First-principles data

r²SCAN run on Y2Ni3IrGe4 (space group P-4m2), neutral Ge-on-Ni antisite (4-fold site), 30-atom cell finished: mean outward shift of the defect site's first shell of neighbours = 0.140 Å, largest shift of a host atom = 0.146 Å
r²SCAN run on CaAg₂AlS₄ (space group I4̄2m, No. 121), neutral silver vacancy (VAg), 32-atom supercell finished: mean outward shift of the defect site's first shell of neighbours = 0.010 Å, largest shift of a host atom = 0.281 Å
r²SCAN run on Co₄NiSi₅ (space group P4/m, No. 83), neutral cobalt vacancy (VCo), 30-atom supercell (remark: doubtful: the cell may not be fully relaxed) finished: mean outward shift of the defect site's first shell of neighbours = -0.059 Å, largest shift of a host atom = 0.412 Å
r²SCAN run on Ag₈In₂Sn (space group P1̄, No. 2), neutral indium vacancy (VIn), 33-atom supercell finished: mean outward shift of the defect site's first shell of neighbours = -0.064 Å, largest shift of a host atom = 0.125 Å
r²SCAN run on ScIrAu₂ (space group P4/mmm, No. 123), neutral gold-on-iridium antisite (AuIr), 32-atom supercell finished: mean outward shift of the defect site's first shell of neighbours = 0.045 Å, largest shift of a host atom = 0.094 Å
r²SCAN run on Ta₂O₅ (space group Pbam, No. 55), neutral oxygen vacancy (VO) (site 3 of 3), 28-atom supercell finished: mean outward shift of the defect site's first shell of neighbours = -0.256 Å, largest shift of a host atom = 0.461 Å
r²SCAN+D3(BJ) run on ordered HfSnS₂.₅Se₁.₅ (space group Pm, No. 6), neutral tin-on-sulfur antisite (SnS) (site 2 of 5), 24-atom supercell (remark: doubtful: the cells may differ in a second way, such as a distortion that only some of them made, so their differences needn't come from the stated change) finished: mean outward shift of the defect site's first shell of neighbours = 0.051 Å, largest shift of a host atom = 1.214 Å
r²SCAN run on Cs₄Cu₂SbBi (space group Amm2, No. 38), neutral cesium vacancy (VCs) (16-fold site), 32-atom supercell finished: mean outward shift of the defect site's first shell of neighbours = -0.050 Å, largest shift of a host atom = 0.667 Å